1. (100) Pd₅Zn₂Si surface (space group Pbam, no. 55), 13.4 Å film: r2SCAN surface energy per unit area 1.4 J/m^2
2. (001) Au₆CuAl₂ surface (space group Fmmm, no. 69), 6.2 Å film: PBEsol surface energy per unit area 1.2 J/m^2
3. Ta3Ni2 (space group I4/mmm), (110) surface, 8.9 Å film: SevenNet-0 (machine-learned potential) surface energy per unit area 2.1 J/m^2
4. (110) Rb₂AgRhCl₆ surface (space group Fm-3m, no. 225), 7.0 Å film: PET-OMat-S (machine-learned potential) surface energy per unit area 0.2 J/m^2
5. (110) Co₃Al surface (space group Fm-3m, no. 225), 4.0 Å film: HSE06 (remark: doubtful: it includes the strain energy of another functional's geometry) surface energy per unit area 1.9 J/m^2
6. (110) NbCrN surface (space group P4/nmm, no. 129), 6.4 Å film: PET-OMat-S (machine-learned potential) surface energy per unit area 1.6 J/m^2
7. YRh3P (space group I4mm), (100) surface, 3.9 Å film: PBEsol surface energy per unit area 1.9 J/m^2
8. Ir2NiO6 (space group P42/mnm), (100) surface, 6.6 Å film: r2SCAN surface energy per unit area 1.9 J/m^2